DFT results

At the vdW-DF2 level, OH adsorbate on the clean (110) surface of tungsten (undissociated, 0.88 molecules/nm²) shows a shortest O_ads–W_surf bond distance of 2.18 Å.